{"compound": "AgInI4", "space_group": "P2/c", "method": "r²SCAN+rVV10", "mass of iodine liberated in step 1 relative to initial sample mass [%]": 17.4}